Simulation summary

r2SCAN meta-GGA run on OSnSr [P4/nmm] finished: energy of formation = -1.81 eV/atom
r2SCAN meta-GGA run on B₄Fe₄H₂Y₃ [I4/mmm] finished: energy of formation = -0.45 eV/atom